When the (11-20) surface of Hg2SSe in P3m1 (6.4 Å film) is calculated with PBEsol, the mean distance to the nearest neighbour is 2.509 Å, the distance between the film's outermost nuclei is 4.645 Å and the shortest distance between two atoms is 2.437 Å.
When the (110) surface of W2MoSi6 in Fmmm (7.9 Å film) is calculated with PBE, the mean distance to the nearest neighbour is 2.475 Å, the distance between the film's outermost nuclei is 7.421 Å and the shortest distance between two atoms is 2.356 Å.
We ran r²SCAN on the (10-10) surface of Pd2As in P-62m (17.3 Å film) and found that its mean distance to the nearest neighbour is 2.503 Å, its distance between the film's outermost nuclei is 15.51 Å and its shortest distance between two atoms is 2.407 Å.
When the (100) face of TiFeSb4 in I422, No. 97 (13.3 Å thin film) is calculated with PBE, the mean distance to the nearest neighbour is 2.750 Å, the distance between the film's outermost nuclei is 12.18 Å and the shortest distance between two atoms is 2.627 Å.